alpha-cristobalite SiO₂ (101) surface carrying 4.9 × 10¹⁴ single silanols/cm², band of the bend of CH bonded to two C and Mg (the 3rd highest in wavenumber of 4 such; 2 modes per cell) at the reacting site after the step O-SiMe3* + MgCp2 → O-Mg(C5H5)* + Si(C5H5)Me3 (earlier: SiMe3(NMe2) binds at O-H and loses NMe2 as HNMe2), A_cell = 1.6 nm²
functional: PBEsol
remark: not checked against measurements; the product may have lower forms
IR intensity per cell with the field normal to the surface: 9.3 km/mol

dissociation of adsorbed AlH(CH₃O) into adsorbed AlH and CH₃O on the Al-terminated (110) surface of D0₂₃ ZrAl₃
functional: harmonic transition-state theory on optB88-vdW//rev-vdW-DF2
remark: the same calculation in rev-vdW-DF2 missed its lab check on barriers
log10 of the forward rate constant in s⁻¹ at 200 °C: 5.8
log10 of the forward rate constant in s⁻¹ at 300 °C: 7.0
log10 of the forward rate constant in s⁻¹ at 400 °C: 7.8
log₁₀(k_−1/s⁻¹), reverse step, per site with θ = 1 for each reacting adsorbate, T = 300 °C: 8.6

amorphous Ga2O3, O atom (bonded to 3 Ga; 3.52 Å from the defect) at interstitial H (charge -1; as a hydroxyl; nearest metals Ga at 2.4 Å, Ga at 2.4 Å, Ga at 2.6 Å, Ga at 2.6 Å and Ga at 2.6 Å)
functional: HSE06 on r²SCAN geometries
remark: such values missed their lab check; a learned potential made the glass; metals trap two of the electrons; includes a lasting rearrangement of the glass
oxygen-17 quadrupolar coupling C_Q: 6.93 MHz

gaseous RhH(OH)Cl3
functional: ωB97M-V//ωB97X-D3(BJ)
remark: a species has a lower, rearranged form
singlet–triplet gap (E_S − E_T): 4.7 kJ mol⁻¹

zinc-blende ZnS (F-43m), Sc on Zn's site
functional: DD-RSH-CAM
remark: less sure for a partly filled d or f shell; this method missed its lab check
(+/0) donor level above the valence band: 3.59 eV
(+/0) donor level below the conduction band: 0.51 eV
observed: ZnS (phase not stated): defect level below the conduction band = 0.35 eV (for Sc, donor, on Zn site), defect level below the conduction band = 0.35 eV (for Sc, donor, Zn site)

HfZrO4 (P21), interstitial Au, an ordered alloy
functional: HSE06
r_min(Au–O), charge state q = +4: 1.94 Å
r_min(Au–O), charge state q = +3: 1.94 Å
r_min(Au–O), charge state q = +1: 2.09 Å
r_min(Au–O), charge state q = -1: 2.42 Å

amorphous Ga-Zn oxide (Ga:Zn = 1:5), Ga atom (with a share of the trapped electrons; neighbours O at 1.83, 1.88 and 1.97 Å; nearest metal Ga at 2.42 Å; 1.53 Å from the defect) at an O vacancy (charge 0; the missing O was bonded to 2 Ga and 1 Zn; nearest metals Ga at 1.3 Å, Ga at 1.5 Å, Zn at 2.6 Å, Zn at 3.1 Å and Zn at 3.1 Å)
functional: r2SCAN
remark: such values missed their lab check; a learned potential made the glass
⁷¹Ga quadrupole coupling C_Q (eQV_zz/h): -22.0 MHz
quadrupole asymmetry parameter η: 0.81

an SnS-type monolayer of SnGeSSe (Ge and Se above, Sn and S below), relaxed from a polar start
functional: r2SCAN
remark: not checked against measurements
energy of the valence band top measured from the vacuum level above: -5.256 eV
conduction-band minimum (CBM) measured from the upper-surface vacuum level: -3.550 eV

the aqueous reaction Si(CH3)3(NHSiF3) + H3PO4 → Si(CH3)3(NH2) + SiF3(OP(O)(OH)2), undissociated molecules at 1 mol/L in pure water, no explicit solvent
functional: DLPNO-CCSD(T)/CBS//B3LYP-D4 plus ωB97M-V/SMD solvation
remark: checked against only a few measurements
Gibbs free energy of reaction at 25 °C: 1.3 kJ mol⁻¹

amorphous indium-zinc oxide (1:2 In:Zn), Zn atom (bonded to 4 O; 2.96 Å from the defect) at an O vacancy (charge 0; the missing O was bonded to 1 In and 3 Zn; nearest metals Zn at 1.7 Å, In at 2.4 Å, Zn at 2.4 Å, Zn at 2.7 Å and Zn at 3.0 Å)
functional: LAK on r²SCAN geometries
remark: such values missed their lab check; a learned potential made the glass
zinc-67 quadrupolar coupling C_Q: 23.0 MHz

fluorinated monoclinic HfO₂(1̄11) with a surface F density of 18.3 × 10¹⁴ cm⁻², surface F atom (bonded to Hf; 0.5 Å below the adsorbate-free surface's top heavy atom) beside intact adsorbed NH3, coverage 0.76 × 10¹⁴ cm⁻²
functional: r²SCAN on r²SCAN+rVV10 geometries
remark: the surface is metastable, as it has a lower form; a bond of the surface opens
Q_Bader of F (ground state): -0.68 e
final-state partial charge on F from Bader analysis, including the charge of the core hole: 0.04 e

carbon on the silicon site near the interface of nitrided SiO₂ on 4H-SiC(112̄0), 2.3 Å into the 4H-SiC from interface 1
functional: TASK
remark: one site in one model; a metastable level in HSE06; the same calculation in HSE06 missed its lab check
defect level (0/-1) above E_V of 4H-SiC: 2.85 eV

wurtzite GaN (P63mc), Li on Ga's site next to Zn on Ga's site, net spin 2 μB at charge -1 and 1 μB at charge -2
functional: HISS
remark: the pair isn't bound at some charges; such barriers missed their lab check, and real ones can be far lower
activation barrier for capture of an electron at charge -1, Marcus model: 0.93 eV
Marcus activation energy for hole capture by the defect in charge state -2: 0.10 eV

polar orthorhombic (Pca21) HfO2 with Li on 6.25% of the cation sites and compensating vacancies on 4.69% of the O sites, stress-free, one quasi-random Hf30Li2O61 cell
functional: HSE06
remark: not checked against measurements; uncertain, as one strain is very soft
B_H: 193 GPa
VRH shear modulus: 88 GPa

bare α-Al₂O₃(11̄02) slab, ordered monolayer of the phosphonic acid C8H19O3P (R-PO(OH)2 → RPO3H* + H*, R = octyl, H* on a surface anion), packing density 2.74 molecules/nm², 2 per supercell
functional: rev-vdW-DF2
remark: this kind of calculation missed its lab check; such changes were mostly too negative; protons moved, so the layer isn't quite the equation's product
vacuum level shift ΔE_vac on coating, excluding band bending: -0.27 eV

Pd in place of one Ta atom 4.0 Å below the Al-terminated Al3Ta(110) surface
functional: rev-vdW-DF2
vertical offset of Pd above the highest atoms of the clean substrate: -3.58 Å
off-site relaxation distance of palladium: 0.39 Å
shortest d(Pd–Al): 2.67 Å
partial charge on Pd from Bader analysis: -1.71 e
maximum host-atom displacement: 0.16 Å